Simulation summary

Q: What does r²SCAN give for Sr₂N₂F in C2/c?
A: The energy of formation is -1.69 eV/atom.